Calculated properties

[r2SCAN meta-GGA] RhLaGe in No. 14: average Bader volume of La = 22.6 Å³, average Bader volume of Rh = 22.9 Å³, average Bader volume of Ge = 20.6 Å³
[r2SCAN meta-GGA] La4B2N5 in C2/m: average Bader volume of La = 19.4 Å³, average Bader volume of B = 5.6 Å³, average Bader volume of N = 15.2 Å³
[r2SCAN meta-GGA] Pd₃RhGe₂ in No. 26: average Bader volume of Pd = 15.6 Å³, average Bader volume of Rh = 16.3 Å³, average Bader volume of Ge = 12.6 Å³
[r2SCAN+rVV10] CsErSiS4 in P212121: average Bader volume of Cs = 37.9 Å³, average Bader volume of Er = 15.0 Å³, average Bader volume of Si = 5.3 Å³, average Bader volume of S = 31.0 Å³
[r2SCAN meta-GGA] pyrope garnet Al₂Mg₃Si₃O₁₂: average Bader volume of Mg = 5.0 Å³, average Bader volume of Al = 3.1 Å³, average Bader volume of Si = 2.8 Å³, average Bader volume of O = 13.2 Å³
[r2SCAN+U] Ni2Co(PO4)2 in P21: average Bader volume of Ni = 9.3 Å³, average Bader volume of Co = 9.6 Å³, average Bader volume of P = 2.8 Å³, average Bader volume of O = 13.4 Å³
[r2SCAN meta-GGA] Ir₃RhCa₂As₄ in No. 115: average Bader volume of Ca = 13.2 Å³, average Bader volume of Rh = 18.9 Å³, average Bader volume of Ir = 21.9 Å³, average Bader volume of As = 17.3 Å³
[r2SCAN meta-GGA] Tl3Al7S12 in P21: average Bader volume of Tl = 34.0 Å³, average Bader volume of Al = 5.2 Å³, average Bader volume of S = 33.9 Å³